Computed values

Crystal	System	Functional	Remark	Result
amorphous InGaZnO4	O atom (bonded to 2 In, 1 Ga and 1 Zn; 2.68 Å from the defect) at interstitial H (charge -1; as H on metal; nearest metals Zn at 1.6 Å, Ga at 1.8 Å, Ga at 2.7 Å, In at 3.1 Å and Ga at 3.3 Å)	DFT-r2SCAN	such values missed their lab check; a learned potential made the glass; usually not the lowest form at this charge	nuclear quadrupole coupling constant C_Q of ¹⁷O -3.07 MHz; quadrupolar asymmetry parameter η<sub>Q</sub> 0.28
amorphous In-Ga-Zn oxide (In:Ga:Zn = 1:1:2)	O atom (bonded to 2 In and 1 Zn; to 2 In and 2 Zn without the defect; 2.81 Å from the defect) at an O vacancy (charge +2; the missing O was bonded to 1 In, 1 Ga and 2 Zn; nearest metals Zn at 2.4 Å, In at 2.4 Å, Zn at 2.6 Å, Ga at 2.8 Å and Ga at 3.6 Å)	DFT-r2SCAN	such values missed their lab check; a learned potential made the glass; includes a lasting rearrangement of the glass	nuclear quadrupole coupling constant C_Q of ¹⁷O 4.76 MHz; quadrupolar asymmetry parameter η<sub>Q</sub> 0.61
amorphous In-Ga-Zn oxide (In:Ga:Zn = 4:1:1)	O atom (bonded to 2 In, 1 Ga and 1 Zn; 3.52 Å from the defect) at an O vacancy holding one H (charge -1; as H on metal; the missing O was bonded to 3 In and 1 Zn; nearest metals Ga at 1.7 Å, In at 1.7 Å, In at 2.5 Å, In at 2.9 Å and Zn at 3.2 Å)	HSE06 on r2SCAN geometries	such values missed their lab check; a learned potential made the glass; metals trap two of the electrons, and in HSE06 such forms are almost never as stable as charge +1	nuclear quadrupole coupling constant C_Q of ¹⁷O -2.44 MHz
amorphous phase of In-Ga-Zn-O with 2:2:1 cation stoichiometry	O atom (bonded to 1 In, 2 Ga and 1 Zn; to 1 In and 2 Ga without the defect; 3.43 Å from the defect) at interstitial H (charge +1; as a hydroxyl; nearest metals Zn at 2.5 Å, Zn at 2.7 Å, Ga at 2.8 Å, In at 2.8 Å and In at 2.9 Å)	LAK on r2SCAN geometries	such values missed their lab check; a learned potential made the glass	nuclear quadrupole coupling constant C_Q of ¹⁷O 3.23 MHz
amorphous phase of In-Ga-Zn-O with 3:1:1 cation stoichiometry	O atom (bonded to 3 In and 1 Zn; 2.81 Å from the defect) at an O vacancy (charge +2; the missing O was bonded to 4 In; nearest metals In at 2.3 Å, In at 2.4 Å, In at 2.5 Å, In at 2.6 Å and In at 3.6 Å)	LAK on r2SCAN geometries	such values missed their lab check; a learned potential made the glass	nuclear quadrupole coupling constant C_Q of ¹⁷O 4.25 MHz
amorphous In-Zn oxide (In:Zn = 1:1)	O atom (bonded to 1 In and 2 Zn at 1.91 to 2.16 Å), defect-free, quenched sample 4	LAK on r2SCAN geometries	such values missed their lab check; a learned potential made the glass	nuclear quadrupole coupling constant C_Q of ¹⁷O 3.59 MHz
amorphous phase of In-Ga-Zn-O with 5:1:6 cation stoichiometry	O atom (bonded to 1 In and 3 Zn at 1.90 to 2.25 Å), quenched sample no. 2, free of defects	LAK on r2SCAN geometries	such values missed their lab check; a learned potential made the glass	nuclear quadrupole coupling constant C_Q of ¹⁷O -1.30 MHz
amorphous indium-gallium oxide (2:1 In:Ga)	O atom (bonded to 2 In and 2 Ga; 3.40 Å from the defect) at an O vacancy holding one H (charge +1; as H on metal; the missing O was bonded to 2 In and 1 Ga; nearest metals Ga at 1.9 Å, In at 2.0 Å, In at 2.1 Å, Ga at 3.4 Å and In at 3.6 Å)	LAK on r2SCAN geometries	such values missed their lab check; a learned potential made the glass	nuclear quadrupole coupling constant C_Q of ¹⁷O -2.61 MHz
amorphous phase of In-Ga-Zn-O with 1:3:2 cation stoichiometry	O atom (bonded to 2 Ga and 1 Zn at 1.79 to 2.08 Å), quenched sample no. 1, free of defects	LAK on r2SCAN geometries	such values missed their lab check; a learned potential made the glass	nuclear quadrupole coupling constant C_Q of ¹⁷O 4.41 MHz
amorphous phase of In-Ga-Zn-O with 2:1:2 cation stoichiometry	O atom (bonded to 2 In and 2 Zn at 1.97 to 2.29 Å), quenched sample no. 4, free of defects	HSE06 on r2SCAN geometries	such values missed their lab check; a learned potential made the glass	nuclear quadrupole coupling constant C_Q of ¹⁷O 2.64 MHz
amorphous indium-zinc oxide (1:3 In:Zn)	O atom (bonded to 3 In and 1 Zn at 2.12 to 2.19 Å), quenched sample no. 4, free of defects	HSE06 on r2SCAN geometries	such values missed their lab check; a learned potential made the glass	nuclear quadrupole coupling constant C_Q of ¹⁷O 4.22 MHz
amorphous In2O3	O atom (bonded to 3 In; to 4 In without the defect; 1.74 Å from the defect) at interstitial H (charge -1; as a hydroxyl; nearest metals In at 2.6 Å, In at 2.7 Å, In at 2.8 Å, In at 2.8 Å and In at 3.1 Å)	LAK on r2SCAN geometries	such values missed their lab check; a learned potential made the glass; it may ionize in a larger cell; metals trap two of the electrons, and in HSE06 such forms are almost never as stable as charge +1; includes a lasting rearrangement of the glass	nuclear quadrupole coupling constant C_Q of ¹⁷O 4.20 MHz
amorphous In-Ga oxide (In:Ga = 3:1)	O atom (neighbours Ga at 1.83 Å (which has 4 O), In at 2.10 Å (5 O), In at 2.13 Å (5 O); 3.0 Å from the defect) at an O vacancy holding one H (charge +1; as H on metal; the missing O was bonded to 3 In and 1 Ga; nearest metals Ga at 1.7 Å, In at 2.2 Å, In at 2.5 Å, Ga at 3.3 Å and In at 3.4 Å)	DFT-r2SCAN	such values missed their lab check; a learned potential made the glass	nuclear quadrupole coupling constant C_Q of ¹⁷O 4.60 MHz; quadrupolar asymmetry parameter η<sub>Q</sub> 0.31
amorphous In-Ga-Zn oxide (In:Ga:Zn = 2:3:1)	O atom (bonded to 3 In; 3.33 Å from the defect) at an O vacancy holding two H (charge 0; as two H on metals; the missing O was bonded to 2 In, 1 Ga and 1 Zn; nearest metals In at 1.8 Å, Ga at 2.1 Å, Zn at 2.4 Å, In at 2.4 Å and In at 3.4 Å)	HSE06 on r2SCAN geometries	such values missed their lab check; a learned potential made the glass	nuclear quadrupole coupling constant C_Q of ¹⁷O 4.37 MHz
amorphous In-Ga-Zn oxide (In:Ga:Zn = 4:2:3)	O atom (bonded to 1 In and 2 Zn at 1.91 to 2.13 Å), defect-free, quenched sample 4	r2SCAN with semicore states	such values missed their lab check; a learned potential made the glass	nuclear quadrupole coupling constant C_Q of ¹⁷O 4.08 MHz
amorphous gallium-zinc oxide (1:1 Ga:Zn)	O atom (bonded to 1 Ga and 3 Zn; 2.62 Å from the defect) at interstitial H (charge +1; as a hydroxyl; nearest metals Ga at 2.2 Å, Zn at 2.4 Å, Zn at 2.5 Å, Zn at 2.6 Å and Ga at 2.7 Å)	DFT-r2SCAN	such values missed their lab check; a learned potential made the glass; the sign means little, as η is near 1	nuclear quadrupole coupling constant C_Q of ¹⁷O -3.77 MHz; quadrupolar asymmetry parameter η<sub>Q</sub> 0.92